Calculated properties

DFT-PBEsol predicts that the PdZnAl₄(112̄0) surface (R3̄m) (film 4.2 angstroms in thickness) has an average nearest-neighbor distance of 2.517 Å, a separation of the film's two opposite outermost atomic planes of 2.399 Å and a minimum nearest-neighbour distance of 2.464 Å.
DFT (r2SCAN) gives the ordered Hf₀.₈Zr₀.₂N(010) surface (Immm) (film 6.8 angstroms in thickness) an average nearest-neighbor distance of 2.195 Å, a separation of the film's two opposite outermost atomic planes of 4.801 Å and a minimum nearest-neighbour distance of 2.126 Å.
DFT-PBEsol gives the Hf₂ZrC₃(010) surface (Immm) (film 6.9 angstroms in thickness) an average nearest-neighbor distance of 2.267 Å, a separation of the film's two opposite outermost atomic planes of 4.617 Å and a minimum nearest-neighbour distance of 2.223 Å.
DFT-PBE gives the TaNiAl₂(100) surface (I4̄m2) (film 7.6 angstroms in thickness) an average nearest-neighbor distance of 2.534 Å, a separation of the film's two opposite outermost atomic planes of 6.150 Å and a minimum nearest-neighbour distance of 2.437 Å.
DFT-PBE gives the TiVO₄(010) surface (Cmmm) (film 13.2 angstroms in thickness) an average nearest-neighbor distance of 1.877 Å, a separation of the film's two opposite outermost atomic planes of 12.48 Å and a minimum nearest-neighbour distance of 1.788 Å.
PBE+D3(BJ) predicts that a sheet of PdAs2 (I4/mmm) (3 layers) has an average nearest-neighbor distance of 2.704 Å, a distance between the outermost atomic planes of 15.26 Å and an average layer-to-layer distance of 5.886 Å.
DFT-PBE predicts that the (110) surface of ZnCdO2 (P4/mmm) (4.6 Å film) has an average nearest-neighbor distance of 2.170 Å, a separation of the film's two opposite outermost atomic planes of 2.482 Å and a minimum nearest-neighbour distance of 2.039 Å.
DFT-PBEsol gives the TiMo₂RuN₂(100) surface (Imm2) (film 8.3 angstroms in thickness) an average nearest-neighbor distance of 2.039 Å, a separation of the film's two opposite outermost atomic planes of 6.694 Å and a minimum nearest-neighbour distance of 1.976 Å.
DFT-PBEsol gives the MnP-type PtSi(100) surface (film 13.9 angstroms in thickness) an average nearest-neighbor distance of 2.396 Å, a separation of the film's two opposite outermost atomic planes of 12.97 Å and a minimum nearest-neighbour distance of 2.345 Å.
DFT-PBE predicts that the (100) surface of In2SeS (Pmn21) (8.2 Å film) has an average nearest-neighbor distance of 2.535 Å, a separation of the film's two opposite outermost atomic planes of 6.839 Å and a minimum nearest-neighbour distance of 2.412 Å.
PBE+D3(BJ) predicts that a two-dimensional crystal of In₂PBr (Pmn2₁) (2L) has an average nearest-neighbor distance of 2.663 Å, a distance between the outermost atomic planes of 20.80 Å and an average layer-to-layer distance of 11.30 Å.
DFT-PBEsol gives the (11-20) surface of HfOTe (P3m1) (8.8 Å film) an average nearest-neighbor distance of 2.231 Å, a separation of the film's two opposite outermost atomic planes of 9.082 Å and a minimum nearest-neighbour distance of 1.917 Å.
DFT-PBEsol predicts that the In₂Ga(010) surface (Fmmm) (film 9.5 angstroms in thickness) has an average nearest-neighbor distance of 3.022 Å, a separation of the film's two opposite outermost atomic planes of 7.240 Å and a minimum nearest-neighbour distance of 3.011 Å.
DFT-PBEsol predicts that the ordered Ta₀.₅Nb₀.₅N(100) surface (Imm2) (film 5.8 angstroms in thickness) has an average nearest-neighbor distance of 2.061 Å, a separation of the film's two opposite outermost atomic planes of 4.129 Å and a minimum nearest-neighbour distance of 1.979 Å.
DFT-PBE gives the TiSiC₂(112̄0) surface (P6₃mc) (film 6.5 angstroms in thickness) an average nearest-neighbor distance of 1.875 Å, a separation of the film's two opposite outermost atomic planes of 5.074 Å and a minimum nearest-neighbour distance of 1.805 Å.
rev-vdW-DF2 gives a sheet of alpha-SnSe (Pnma) (2 layers) an average nearest-neighbor distance of 2.746 Å, a distance between the outermost atomic planes of 8.733 Å and an average layer-to-layer distance of 5.801 Å.
DFT-PBEsol predicts that the SnPbSi₄Ge₆(010) surface (Cm) (film 12.2 angstroms in thickness) has an average nearest-neighbor distance of 2.460 Å, a separation of the film's two opposite outermost atomic planes of 11.54 Å and a minimum nearest-neighbour distance of 2.386 Å.
DFT-PBEsol predicts that a two-dimensional crystal of Sn₂Ge₂Se₇O has an average nearest-neighbor distance of 2.421 Å, a distance between the outermost atomic planes of 3.212 Å, a unit cell dimension a of 7.169 Å, a cell length b of 12.59 Å, a mean separation ⟨d⟩ between oxygen and its 3 closest neighbors of 2.126 Å and a mean separation ⟨d⟩ between selenium and its 3 closest neighbors of 2.628 Å.
PBE+D3(BJ) gives a two-dimensional crystal of tellurite (TeO₂) (1-layer) an average nearest-neighbor distance of 1.936 Å, a distance between the outermost atomic planes of 4.064 Å, a unit cell dimension a of 5.184 Å and a cell length b of 5.716 Å.
DFT-PBEsol predicts that a sheet of Hf2Sn2Se5S3 has an average nearest-neighbor distance of 2.592 Å, a distance between the outermost atomic planes of 3.252 Å, a unit cell dimension a of 7.359 Å, a cell length b of 7.486 Å, a mean separation ⟨d⟩ between selenium and its 3 closest neighbors of 2.688 Å and a mean separation ⟨d⟩ between sulfur and its 3 closest neighbors of 2.570 Å.
PBE+D3(BJ) gives a sheet of BiSbTe3 (R3m) (3 layers) an average nearest-neighbor distance of 3.059 Å, a distance between the outermost atomic planes of 27.66 Å and an average layer-to-layer distance of 10.10 Å.
DFT-PBEsol predicts that the ZnSiS₃(010) surface (Cc) (film 22.2 angstroms in thickness) has an average nearest-neighbor distance of 2.128 Å, a separation of the film's two opposite outermost atomic planes of 20.81 Å and a minimum nearest-neighbour distance of 2.025 Å.
DFT-PBE gives the ordered PdGe₀.₅Si₀.₅(100) surface (Pmma) (film 4.9 angstroms in thickness) an average nearest-neighbor distance of 2.494 Å, a separation of the film's two opposite outermost atomic planes of 2.576 Å and a minimum nearest-neighbour distance of 2.459 Å.
DFT-PBE predicts that the Co₂NiAl(100) surface (I4/mmm) (film 7.1 angstroms in thickness) has an average nearest-neighbor distance of 2.439 Å, a separation of the film's two opposite outermost atomic planes of 5.428 Å and a minimum nearest-neighbour distance of 2.400 Å.
DFT (r2SCAN) predicts that the HfSe₂(001) surface (P2₁/c) (film 6.6 angstroms in thickness) has an average nearest-neighbor distance of 2.529 Å, a separation of the film's two opposite outermost atomic planes of 5.673 Å and a minimum nearest-neighbour distance of 2.410 Å.
DFT-PBE gives the ordered Ba₀.₅Sr₀.₅F₂(112̄0) surface (R3̄m) (film 6.4 angstroms in thickness) an average nearest-neighbor distance of 2.519 Å, a separation of the film's two opposite outermost atomic planes of 4.332 Å and a minimum nearest-neighbour distance of 2.436 Å.
DFT-PBEsol predicts that the WCoB(001) surface (Pnma) (film 9.8 angstroms in thickness) has an average nearest-neighbor distance of 2.139 Å, a separation of the film's two opposite outermost atomic planes of 8.543 Å and a minimum nearest-neighbour distance of 2.013 Å.
DFT-PBE gives the Zr₃Ga₂(100) surface (P4/mbm) (film 11.0 angstroms in thickness) an average nearest-neighbor distance of 2.745 Å, a separation of the film's two opposite outermost atomic planes of 9.594 Å and a minimum nearest-neighbour distance of 2.612 Å.
PBE+D3(BJ) predicts that a two-dimensional crystal of ordered SnTe₀.₅SSe₀.₅ (Cm) (2L) has an average nearest-neighbor distance of 2.661 Å, a distance between the outermost atomic planes of 9.534 Å and an average layer-to-layer distance of 6.072 Å.
DFT-PBE gives the WMoN(110) surface (P2/m) (film 9.9 angstroms in thickness) an average nearest-neighbor distance of 2.107 Å, a separation of the film's two opposite outermost atomic planes of 8.121 Å and a minimum nearest-neighbour distance of 2.052 Å.
DFT-PBE gives the LiGaTe₂(112̄0) surface (R3m) (film 19.8 angstroms in thickness) an average nearest-neighbor distance of 2.607 Å, a separation of the film's two opposite outermost atomic planes of 19.04 Å and a minimum nearest-neighbour distance of 2.491 Å.
DFT (r2SCAN) predicts that the dhcp Al(0001) surface (P6₃/mmc) (film 4.7 angstroms in thickness) has an average nearest-neighbor distance of 2.808 Å, a separation of the film's two opposite outermost atomic planes of 2.361 Å and a minimum nearest-neighbour distance of 2.808 Å.